Calculations on Cu substituting for Zn in ZnSiN2 in I-42d (1 in 10) with SOGGA11 yield a calculated widest gap near the Fermi level of 2.313 eV and a calculated gap between filled and empty levels of 0.364 eV.
Calculations on Ga substituting for Ge (next to 2 C and 2 Ge) in Ge4SiC in I-4m2 (1 in 20) with HSE yield a substitution energy of -0.17 eV.